We ran r²SCAN+rVV10 on Bi4Ag5S9 (I4/mmm) and found that its net moment is 0.00 μB/atom.
When Pd4Li2GeSi (P2_1/m) is calculated with r²SCAN+rVV10, the net moment is 0.00 μB/atom.
We ran r²SCAN on AlZn2AgO4 (I-42m) and found that its net moment is 0.00 μB/atom.
We ran r²SCAN on Zn2ScTi2NbO10 (Pbcm) and found that its net moment is 0.00 μB/atom.
We ran r²SCAN on Pd3CaSe4 (Pm-3n) and found that its net moment is 0.00 μB/atom.
We ran r²SCAN+rVV10 on GaLiGeSe4 (I-4) and found that its net moment is 0.00 μB/atom.
When MoBeO4 (I-4) is calculated with r²SCAN+rVV10, the net moment is 0.00 μB/atom.
When InSiS (R-3m) is calculated with optB86b-vdW, the net moment is 0.00 μB/atom.
We ran r²SCAN+rVV10 on TlAc3O (Pm-3m) and found that its net moment is 0.00 μB/atom.
When Au2Rh2NbTi2 (I4/mmm) is calculated with r²SCAN (remark: the magnetic order is undecided), the net moment is 0.00 μB/atom.
When Ti13NiO28 (C2/m) is calculated with r²SCAN+U, the net moment is 0.00 μB/atom.
When ScTlO2 (R-3m) is calculated with HSE06, the net moment is 0.00 μB/atom.